First-principles data

clean (111) face of In2O3 in the bixbyite structure, etch step Br2(g) → Br (on 1 O) + Br (on 2 In) (Br2 breaking its Br-Br bond), periodic slab with a lateral area of 1.78 nm² by HSE06-D3(BJ)//r2SCAN+rVV10 => calculated HOMO–LUMO gap of the thin slab before the step, including surface states 2.35 eV, slab HOMO energy vs. vacuum before the reaction step -7.22 eV, LUMO level of the slab before the etch step (E_vac = 0) -4.87 eV, calculated band gap of the thin slab at the transition state, including surface states 2.36 eV, calculated band gap of the thin slab with adsorbed products, including surface states 2.35 eV
(10-10)-oriented AlN with one Al–OH bond per surface Al and one N–H bond per surface N, etch step *Al + *OH + HF(g) + NH3(g) → *Al-F + H2O(g) + NH3(g) (HF turning OH into H2O, with NH3 as the proton's relay), periodic slab with a lateral area of 0.93 nm² by HSE06-D3(BJ)//r2SCAN+rVV10 (remark: the saddle covers only a later part of the step; the surface is metastable, as it has a lower form) => calculated band gap of the thin slab at the transition state, including surface states 5.55 eV
(101) face of α-cristobalite (SiO2) bearing 4.9 single silanols (≡Si–OH) per square nanometre, reaction O-Sc(C5H5)2* + H2O → O-Sc(C5H5)(OH)* + CpH (co-reactant's ligand exchange; following O-H* + ScCp3 → O-Sc(C5H5)2* + CpH; the grafted Sc is bonded to one O and one OH of the surface), periodic cell with a 1.63 nm² cross section by HSE06-D3(BJ)//r2SCAN+rVV10 => calculated HOMO–LUMO gap of the thin slab before reaction (including surface states) 4.50 eV, slab HOMO energy vs. vacuum before reaction -5.90 eV, vacuum-aligned lowest empty level of the slab before the surface reaction -1.40 eV, calculated thin-slab band gap including surface states at the transition state 4.52 eV, calculated E_LUMO − E_HOMO of the thin slab after the step (surface states counted, any volatile product removed) 4.99 eV, vacuum-referenced highest occupied level of the reacted slab once any volatile product has desorbed -6.83 eV
(2×1) Si0.5Ge0.5(100) with one hydrogen atom chemisorbed on each atom of the surface dimers, etch step (*Ge)2(*SiH)Ge• + CF3I(g) → (*Ge)2(*SiH)GeI + CF3(g) (the dangling bond taking I from CF3I), periodic slab with a lateral area of 1.22 nm² by HSE06-D3(BJ)//r2SCAN+rVV10 (remark: its k-points omit Γ, so the gap may be too wide; one random arrangement of the alloy) => calculated HOMO–LUMO gap of the thin slab before the step, including surface states 1.23 eV, slab HOMO energy vs. vacuum before the reaction step -5.16 eV, LUMO level of the slab before the etch step (E_vac = 0) -3.93 eV, calculated post-step slab gap (thin slab, incl. surface states, free of gaseous products) 2.06 eV, vacuum-referenced energy of the slab's highest occupied state after reaction and desorption of any volatile product -5.57 eV, E_LUMO of the reacted slab (E_vac = 0, any gas product removed) -3.51 eV
Si(100)-(2×1), with one H on each dimer atom, etch step F2(g) → F (on the site's neighbour Si) + F (on the site's own Si), with the surface's Si-Si parted (the first reaction of F2 near the Si-Si dimer bond of (*Si)2(*SiH)SiH; doped with As; As in place of a subsurface Si, two bonds from the site), 1.18 nm² cell by HSE06-D3(BJ)//r2SCAN+rVV10 (remark: a state is metallic, and so sensitive to the k-mesh; its electronic state is in doubt; its k-points omit Γ, so the gap may be too wide) => calculated HOMO–LUMO gap of the thin slab before the step, including surface states 0.00 eV
bare anatase TiO2(101), reaction Zr(NMe2)4 → Zr(NMe2)3* + NMe2* (dissociative adsorption), 1.16 nm² cell by HSE06-D3(BJ)//r2SCAN+rVV10 (remark: crowded by its periodic images; the saddle covers only a later part of the step) => calculated thin-slab band gap including surface states at the transition state 2.17 eV
Ge(100)-(2×1), with one H on each dimer atom, etch step (*Ge)GeH3 + *Ge-H → *Ge + *Ge + GeH4(g) (GeH4 leaving, with a neighbour's H; once the site has reacted with 2 H2), 1.28 nm² cell by HSE06-D3(BJ)//r2SCAN+rVV10 (remark: its k-points omit Γ, so the gap may be too wide) => calculated HOMO–LUMO gap of the thin slab before the step, including surface states 1.86 eV, slab HOMO energy vs. vacuum before the reaction step -5.14 eV, LUMO level of the slab before the etch step (E_vac = 0) -3.28 eV, calculated band gap of the thin slab at the transition state, including surface states 0.97 eV
amorphous Si3N4 with F and NH surface densities of 4.3 and 4.3 nm⁻², respectively, etch step (*N)2(*NH)SiF + H2O(g) → (*N)2SiF(OH)···*NH2 (H2O adding across the Si-N back bond (to *NH)), reacting Si with initial Si–F 1.59 Å and Si–N 1.69, 1.80 and 1.84 Å, 1.16 nm² supercell by r2SCAN+rVV10 (remark: one patch of a glass that a learned potential made; one site of one small amorphous model; the surface is metastable, as it has a lower form) => calculated HOMO–LUMO gap of the thin slab before the step, including surface states 4.04 eV, calculated band gap of the thin slab at the transition state, including surface states 4.25 eV
amorphous Si2N2O with 1.7 × 10¹⁴ NH2/cm², 3.4 × 10¹⁴ OH/cm² and 3.4 × 10¹⁴ NH/cm², etch step (*N)(*O)2SiF + HF(g) + NH3(g) → (*N)(*O)SiF2 + *OH + NH3(g) (HF breaking the Si-O back bond, with NH3 as the proton's relay), initial Si coordination: F 1.59, O 1.62, O 1.62, N 1.70 Å, 1.62 Å bond broken, cell area 1.18 nm² by HSE06-D3(BJ)//r2SCAN+rVV10 (remark: one patch of a glass that a learned potential made; one site of one small amorphous model; the surface is metastable, as it has a lower form) => calculated HOMO–LUMO gap of the thin slab before the step, including surface states 5.28 eV, slab HOMO energy vs. vacuum before the reaction step -6.67 eV, LUMO level of the slab before the etch step (E_vac = 0) -1.39 eV
hydroxylated α-Al2O3(0001) with 15.3 bridging OH per nm², reaction O-H* + NbF5 → O-NbF4* + HF (first ligand exchange), periodic cell with a 1.37 nm² cross section by HSE06-D3(BJ)//r2SCAN+rVV10 => calculated HOMO–LUMO gap of the thin slab before reaction (including surface states) 5.65 eV, slab HOMO energy vs. vacuum before reaction -6.33 eV, vacuum-aligned lowest empty level of the slab before the surface reaction -0.68 eV, calculated thin-slab band gap including surface states at the transition state 4.78 eV, calculated E_LUMO − E_HOMO of the thin slab after the step (surface states counted, any volatile product removed) 5.36 eV, vacuum-referenced highest occupied level of the reacted slab once any volatile product has desorbed -7.67 eV
wurtzite ZnO(10-10) fluorinated to 11.9 F nm⁻², etch step *ZnF + *O + HF(g) + HF(g) → *ZnF-F + *O-H + HF(g), where F is shared with Zn and Zn (HF splitting its H-F bond over ZnF and O, with a second HF as the proton's relay), Zn site with starting neighbours O 1.88 Å, O 1.93 Å, O 1.99 Å, F 2.05 Å, cell area 1.34 nm² by HSE06-D3(BJ)//r2SCAN+rVV10 (remark: the saddle covers only a later part of the step; the saddle may be that of another motion; the surface is metastable, as it has a lower form) => calculated band gap of the thin slab at the transition state, including surface states 2.98 eV
bare (110)-oriented InP substrate, etch step *PH + HCl(g) → Cl (on 1 In) + *PH-H (HCl splitting its H-Cl bond; once the site has reacted with 1 HCl), periodic slab with a lateral area of 1.47 nm² by HSE06-D3(BJ)//r2SCAN+rVV10 (remark: its k-points omit Γ, so the gap may be too wide) => calculated HOMO–LUMO gap of the thin slab before the step, including surface states 2.28 eV, slab HOMO energy vs. vacuum before the reaction step -6.17 eV, LUMO level of the slab before the etch step (E_vac = 0) -3.88 eV, calculated band gap of the thin slab at the transition state, including surface states 2.30 eV, calculated band gap of the thin slab with adsorbed products, including surface states 2.30 eV